Computed values

GeTeSe in No. 11 was studied in r2SCAN+rVV10, where its Vzz at the Ge nucleus equals -5.25 ×10²¹ V/m², its Ge-site field-gradient asymmetry parameter equals 0.28, its magnitude of e²qQ/h at the Ge site equals 24.9 MHz, its highest-frequency Ge NQR line equals 4.12 MHz, its Vzz at the Te nucleus equals -69.0 ×10²¹ V/m² and its Te-site field-gradient asymmetry parameter equals 0.03.